Compound & Symmetry & System & Theory & Result & lab value \\
\hline
CrGeO3 & R-3 & - & LAK & highest spin moment of any atom 2.769 μ_B & - \\
Mn4SeTe3 & P4mm & +1% biaxial strain in the (001) plane, other dimensions held & rev-vdW-DF2 & highest spin moment of any atom 3.611 μ_B; strain-induced change in total energy 0.771 meV atom⁻¹; avg. in-plane stress (+ = tension) 0.577 GPa & - \\
calcium manganate & Pm-3m & - & DFT (PBE) & highest spin moment of any atom 2.636 μ_B & CaMnO3 (perovskite, Pnma): ordered moment = 2.7 μB (for Mn, 97% of Mn as Mn4+) \\
LiCu2VO3 & Pnnm & - & PBE+U & highest spin moment of any atom 1.760 μ_B & - \\